Calculated properties

Task: estimate the harmonic transition-state theory on r²SCAN+rVV10//rev-vdW-DF2 result for the reaction N2H4* → NH2NH* + H* on Mo(110) precovered with 12.5 NH per nm² (1.12 nm² cell) (remark: the same calculation in rev-vdW-DF2 missed its lab check on clean surfaces' barriers; the barrier may be too high, as the path starts above the reactants' lowest state).
Answer: lg(k_fwd/s⁻¹) at 200 °C 2.8, lg(k_fwd/s⁻¹) at 300 °C 4.4, lg(k_fwd/s⁻¹) at 400 °C 5.5 and log10 of the reverse reaction rate per site in s⁻¹ at unit coverages and 300 °C -0.8

Task: estimate the r²SCAN+rVV10//rev-vdW-DF2 result for SiCl₃N(C(CH₃)(NCH₃))(CH₃)_ad → Me-amd_ad + SiCl₃_ad at the (100) surface of Ni₂Si (δ phase, Ni-terminated, b < a < c) (Me-amd: N,N'-dimethylacetamidinate) (remark: the same calculation in rev-vdW-DF2 missed its lab check; DFT didn't follow the whole path; further bonds break past the saddle).
Answer: Ea,app (from the gas-phase reactant) -1.37 eV